1. Na$_{2}$MgGeO$_{4}$ [#82]: HSE06 hybrid DFT calculated E$_{g}$^dir 5.34 eV, calculated band gap in the presence of spin-orbit coupling 5.22 eV, crystal density 3.23 g/cc, energy relative to the most stable decomposition products 17 meV per atom
2. La$_{2}$SbH$_{3}$ [#164]: HSEsol calculated E$_{g}$^dir 1.57 eV, crystal density 6.24 g/cc, energy relative to the most stable decomposition products 12 meV per atom
3. Fe(CH$_{6}$N$_{4}$S)$_{2}$(SCN)$_{2}$ [#2]: HSE06 hybrid DFT calculated E$_{g}$^dir 3.90 eV
4. Ca$_{2}$Ga$_{2}$S$_{5}$ [#164]: HSE06 hybrid DFT calculated E$_{g}$^dir 1.76 eV